Computed values

compound & space group & case & theory & result & observed \\
\hline
Sr2IrN2 & No. 139 & - & TM & electronic density of states near the Fermi level (within about 0.2 eV) 0.656 states/eV per atom & - \\
K2NiF4-type Sr2VO4(100) surface & - & 5.7-Å-thick slab & DFT (r2SCAN) & electronic density of states near the Fermi level (within about 0.2 eV) 0.110 states/eV per atom; spin polarization around the Fermi energy 99.47 %; maximum atom-resolved spin moment 1.279 Bohr magnetons & - \\
L12 MnPd3 & Pm-3m & - & DFT (r2SCAN) & electronic density of states near the Fermi level (within about 0.2 eV) 0.785 states/eV per atom; spin polarization around the Fermi energy -28.45 %; maximum atom-resolved spin moment 4.119 Bohr magnetons & MnPd3 (long-period Cu3Au-type superlattice, I4/mmm): ordered moment = 4.1 μB (powder, for Mn, neutron diffraction) \\
SrRhGa(101) surface & No. 129 & 11.2-Å-thick slab & hybrid DFT (HSE06) & electronic density of states near the Fermi level (within about 0.2 eV) 0.628 states/eV per atom & - \\
TiVRuSn(110) surface & No. 216 & 4.4-Å-thick slab & DFT (LDA) & electronic density of states near the Fermi level (within about 0.2 eV) 1.167 states/eV per atom; spin polarization around the Fermi energy 22.67 %; maximum atom-resolved spin moment 1.913 Bohr magnetons & - \\
Sc2N & No. 186 & - & optPBE-vdW & electronic density of states near the Fermi level (within about 0.2 eV) 0.798 states/eV per atom & - \\
Hf2ZrC2N & P-3m1 & - & GAM & electronic density of states near the Fermi level (within about 0.2 eV) 0.164 states/eV per atom & - \\
La6RuSn2 & P-62m & (10-10) surface, 7.3 Å film & DFT-PBEsol & electronic density of states near the Fermi level (within about 0.2 eV) 1.223 states/eV per atom & - \\